{"formula": "RbPd2S3", "sg": "R-3m", "xc": "r²SCAN", "DOS effective mass md* of the conduction band [m₀]": 1.2, "NC (300 K) [per cm³]": 3.4e+19, "ΔE to next CB [eV]": 0.46, "hole mass [m₀]": 3.0, "hole density-of-states effective mass [m₀]": 9.6, "effective density of states in the valence band at 300 K [per cm³]": 7.5e+20}
{"formula": "triclinic NaCm(SeO4)2", "sg": "P-1", "xc": "r²SCAN", "DOS effective mass md* of the conduction band [m₀]": 0.54, "NC (300 K) [per cm³]": 9.9e+18, "E(next same-spin CB) − E(lowest CB) [eV]": 0.51, "hole mass [m₀]": 14, "hole density-of-states effective mass [m₀]": 15, "effective density of states in the valence band at 300 K [per cm³]": 1.5e+21}